Computed values

[HSE06-D3(BJ)//r2SCAN+rVV10] amorphous TiO₂ film surface with an areal OH density of 4.1/nm², reaction [C5H5N]H* + Hf(NMe2)4 → [C5H5N]Hf(NMe2)3* + HNMe2 (Hf(NMe2)4 = tetrakis(dimethylamido)hafnium) at a full inhibitor layer of pyridine (bound by pyridine + H* → C5H6N*; 1.4 per nm²), less one molecule per cell,, lateral cell area: 1.46 nm² (remark: not checked against measurements; a product has no bond to the surface, and might desorb; one patch of a glass that a learned potential made): reaction energy from the separated reactants to the adsorbed products = -1.77 eV, E(separated products) − E(separated reactants) = -0.82 eV
[HSE06-D3(BJ)//r2SCAN+rVV10] amorphous HfO2 with 6.7 OH per nm², reaction O-H* + HfCp2Cl2 → O-Hf(C5H5)2Cl* + HCl (HfCp2Cl2 = dichlorobis(cyclopentadienyl)hafnium) at a full inhibitor layer of butanethiol (bound by BuSH + OH* → C4H9S* + H2O; 3.3 per nm²), less one molecule per cell,, 1.19 nm² cell (remark: not checked against measurements; one patch of a glass that a learned potential made): E(separated products) − E(separated reactants) = -0.28 eV